DFT results

| Formula | Case | Method | Remark | Result |
|---|---|---|---|---|
| baddeleyite (ZrO<sub>2</sub>) | hydrogen–calcium defect pair (H<sub>i</sub>–Ca<sub>Zr</sub>), charge 0, spin 1/2, about C1 symmetry, nucleus: Zr with 7 O at 2.07 to 2.23 Å, 3.56 Å from the atom with the most spin, mean of 2 alike | DD-PBE0 on HSE06 geometries | this charge is never the stable one; the isotropic part is numerically unsure by about 3 MHz; the isotropic part lacks core polarization | isotropic ⁹¹Zr HFCC 4.01 MHz |
| the transition state of the gas-phase protolysis Co(CH2CHCH2)(CO)3 + CH3CH(CH3)OH → Co(CH3CH(CH3)O)(CO)3 + CH3CHCH2 | triplet path | ωB97X-D3(BJ) | - | abs(ν<sub>imag</sub>) 1169 cm⁻¹; Hirshfeld charge of the first reactant fragment 0.03 e; fragment spin population of reactant 1 1.90 |
| hydroxylated (0001) slab of wurtzite ZnO (bridging OH: 5.6 nm⁻²) | C atom (in C4H13N2OSn; bonded to 3 H and N; one of 4 alike) of the adsorbed product of the step O-Sn(NMe2)3* + H2O → O-Sn(NMe2)2(OH)* + HNMe2 (earlier: Sn(NMe2)4 binds at O-H and loses NMe2 as HNMe2), surface coverage 0.92 nm⁻² | HSE06 ΔSCF on r²SCAN+rVV10 geometries | not checked against measurements; the slab has an unscreened polarization field; the product may have lower forms | C 1s binding energy shift with respect to C bound to 3 H and one N in gas-phase TDMASn -2.26 eV |
| bare rutile GeO2(110) | ordered monolayer of the phosphonic acid C18H39O3P (R-PO(OH)2 → RPO3H* + H*, R = octadecyl, H* on a surface anion), 3.74 molecules per nm², 2 per cell | rev-vdW-DF2 | this kind of calculation missed its lab check; sensitive to the slab's thickness; such tilts were far too large; protons moved, so the layer isn't quite the equation's product | average cant angle of the tails, measured from the surface normal 50 ° |
| amorphous Ga-Zn oxide (Ga:Zn = 1:2) | Zn atom (bonded to 4 O; to 5 O without the defect; 2.22 Å from the defect) at an O vacancy holding one H (charge +1; as H on metal; the missing O was bonded to 4 Zn; nearest metals Zn at 1.7 Å, Zn at 2.0 Å, Zn at 2.2 Å, Zn at 2.7 Å and Zn at 3.2 Å) | LAK on r²SCAN geometries | such values missed their lab check; a learned potential made the glass | nuclear quadrupole coupling constant C_Q of ⁶⁷Zn 43.3 MHz |
| scission of the Si-O bond of SiF-O by HF in aqueous solution, at a corner of the Si<sub>6</sub>O<sub>9</sub> prism cluster (a model of SiO<sub>2</sub>), on the edge joining its two triangular faces, with H on all other corners | explicit solvation by 3 further H2O, 1 mol dm⁻³ etchant, by an associative mechanism | ωB97M-V/SMD//B3LYP-D4 | this method missed its lab check | free energy of the Si–O bond-breaking transition state TS4 relative to the isolated reactants at 25 °C 38.9 kJ mol⁻¹; Gibbs free energy of the product complex relative to the separated reactants at 25 °C 23.6 kJ mol⁻¹ |
| clean aluminum (111) surface | ordered monolayer of the carboxylic acid C12H24O2 (R-COOH → RCOO* + ½ H2, R = undecyl) | BEEF-vdW on rev-vdW-DF2 geometries | not checked against measurements; a thicker slab binds a little more weakly; a small difference, which magnifies errors | differential reaction energy per molecule from 3.63 to 4.15 molecules/nm² (negative = favorable) -1.9 eV; differential reaction energy per molecule from 4.15 to 4.84 molecules/nm² (negative = favorable) -1.9 eV |
| δ-ZnCl2(100) | reaction Zn(OH)* + Cl* → Zn vacancy + ZnCl(OH)(g) at a top Zn atom (originally bonded to 4 Cl), 1.82 nm² cell | r²SCAN+rVV10 | not checked against measurements | energy cost of releasing the etch product from the surface into the gas phase 3.16 eV |